## Ag9ZnIn2 (P4/mmm), neutral In-on-Ag antisite (site 3 of 4), 24-atom cell, from the pure elements
r2SCAN+D3(BJ)+SOC results
remark: doubtful: it includes the strain energy of another functional's geometry
E_form: 0.18 eV

## Cd3STe2 (P3m1), neutral Va_Te center (site 4 of 4), 48-atom supercell, referenced to the pure elements
r2SCAN results
E_form: 2.87 eV

## Ag2CuSnTe4 (I-42m)
MACE-MPA-0 (machine-learned potential) results
V/N: 31.9 Å3/atom

## Cd4HgS2Te2Se (Cm)
PET-OMAD-S (machine-learned potential) results
aggregate shear-wave velocity VS: 1.544 km/s
Debye temperature derived from elastic moduli: 168.5 K